First-principles data

r2SCAN predicts that Mg$_6$SiO$_8$ (#225) has a formation energy from the elements of -2.98 eV per atom.
r2SCAN+U gives KAgO (#139) a formation energy from the elements of -0.94 eV per atom.
r2SCANh gives Ag$_8$MgZn$_{15}$Ga$_8$S$_{32}$ (#82) a formation energy from the elements of -0.86 eV per atom.
r2SCAN+D4 predicts that AsTeSe$_4$ (#12) has a formation energy from the elements of 0.01 eV per atom.
r2SCAN+U predicts that Ca8Fe5Al3O20 (P1) has a formation energy from the elements of -2.79 eV per atom.
r2SCAN gives Cd3TeO6 (P21/c) a formation energy from the elements of -1.31 eV per atom.
r2SCANh gives Mg$_2$ZrSn(SO$_4$)$_6$ (#146) a formation energy from the elements of -1.93 eV per atom.
vdW-DF-cx gives Nb$_2$CSe$_2$ (#164) a formation energy from the elements of -0.87 eV per atom.
r2SCAN gives Al$_2$SeS$_2$ (#109) a formation energy from the elements of -1.17 eV per atom.
r2SCAN predicts that Tb$_5$Ge$_3$C (#162) (no spin) has a formation energy from the elements of -0.85 eV per atom.
r2SCANh predicts that Zn$_{15}$RhO$_{16}$ (#8) has a formation energy from the elements of -1.55 eV per atom.
r2SCAN gives Hf$_2$PtCu (#11) a formation energy from the elements of -0.71 eV per atom.
r2SCAN predicts that BaAg$_2$Te$_2$ (#62) has a formation energy from the elements of -0.93 eV per atom.
r2SCAN+rVV10 predicts that LaSbO4 (P21/c) has a formation energy from the elements of -2.63 eV per atom.
r2SCAN predicts that PdAg$_{40}$Au$_{15}$ (#1) has a formation energy from the elements of -0.05 eV per atom.
r2SCAN gives alpha-ThC2 (C2/c) a formation energy from the elements of -0.39 eV per atom. Experimentally, ThC2 (C2/c) has a formation enthalpy of -0.4222 eV/atom (monoclinic, 298 K).
optB86b-vdW gives HgSb$_4$Te$_7$ (#164) a formation energy from the elements of -0.10 eV per atom.
HSE06 predicts that Zn$_4$Fe$_4$ScRh$_3$O$_{16}$ (#12) has a formation energy from the elements of -1.68 eV per atom.
r2SCAN gives Ga$_4$Al$_4$Zr$_{32}$CN$_{24}$ (#187) (no spin) a formation energy from the elements of -1.56 eV per atom.
r2SCAN gives Zn$_5$Se$_4$S (#82) a formation energy from the elements of -0.87 eV per atom.
HSE06 predicts that Hf$_7$TiO$_{16}$ (#1) has a formation energy from the elements of -3.54 eV per atom.
r2SCAN+rVV10 gives BaC$_2$O$_2$N$_4$·3H$_2$O (#62) a formation energy from the elements of -0.94 eV per atom.
r2SCAN+rVV10 gives MnHfBr$_6$ (#163) a formation energy from the elements of -1.45 eV per atom.
r2SCAN+rVV10 gives pyrochlore Tb$_2$Ti$_2$O$_7$ a formation energy from the elements of -3.73 eV per atom.
r2SCAN+rVV10 predicts that TbSbTe (#129) has a formation energy from the elements of -1.34 eV per atom.
r2SCAN gives K$_2$Ca$_2$IrO$_6$ (#12) a formation energy from the elements of -1.99 eV per atom.
r2SCAN+rVV10 gives CsDyW$_2$O$_8$ (#13) a formation energy from the elements of -2.80 eV per atom.
r2SCAN gives Ti$_{47}$WIn$_{16}$ (#8) a formation energy from the elements of -0.18 eV per atom.
r2SCAN gives Hf$_2$Zr$_2$Al$_3$ (#191) a formation energy from the elements of -0.46 eV per atom.
r2SCAN gives La2Rh4SnSb3 (P4mm) a formation energy from the elements of -0.90 eV per atom.
r2SCANh gives Li$_{15}$TlTa$_{16}$O$_{48}$ (#2) a formation energy from the elements of -2.80 eV per atom.
r2SCAN gives Mg3Ir5B2 (Pbam) a formation energy from the elements of -0.48 eV per atom.